We ran r2SCAN meta-GGA on normal spinel Mg2SnO4 [Fd-3m] and found that its B_0 is 161 GPa.